First-principles data

Task: estimate the HSE result for TiNbWAl intermetallic (P4mm) (at p = 5 GPa).
Answer: V/N 15.9 A^3/atom

Task: estimate the PET-OMat-S (machine-learned potential) result for zinc silicon arsenide (ZnSiAs2) (R3m) (at p = 1.5 GPa).
Answer: frequency of the lowest Γ-point optical mode (negative values denote imaginary frequencies) 56.88 cm-1

Task: estimate the rVV10 result for zirconium nitride bromide (ZrNBr) (R-3m) (remark: without LO-TO splitting).
Answer: highest Γ-point phonon frequency 575 cm-1

Q: What does r2SCAN+rVV10 give for Ni2CuAl2 intermetallic (P3m1)?
A: The average DOS within approximately ±0.2 eV of the Fermi level is 0.540 states/eV per atom, the Drude plasma energy ħω_p averaged over directions is 6.218 eV, the Drude plasma frequency for light polarized in the basal plane is 6.832 eV, the Drude plasma frequency for light polarized along c is 4.759 eV, the ρ × λ (directional average) is 8.090 10⁻¹⁶ Ω m² and the basal-plane resistivity scaling figure of merit (ρ_0λ) is 7.085 10⁻¹⁶ Ω m².

In experiments on unstrained Ga2Se3 (β, Cc), the band gap is 1.98 eV (300 K, electrical).
Task: estimate the HSE result for β-gallium(III) selenide (biaxial ε_∥ = +1.5%, (010) plane).
Answer: calculated bandgap 2.05 eV

Task: estimate the GGA-PBEsol result for Cs4AuBr3 (Cmmm).
Answer: enthalpy of formation -1.45 eV atom⁻¹

Task: estimate the r²SCAN result for ordered Cd0.5Zn0.5S (R3m) (uniaxial [0001] strain of -0.8%).
Answer: energy difference ΔE with respect to the unstrained lattice 0.466 meV per atom and applied uniaxial stress (σ > 0 for tension) -0.738 GPa

Task: estimate the GGA-PBEsol result for TaW intermetallic (Cmme).
Answer: V/N 16.6 A^3/atom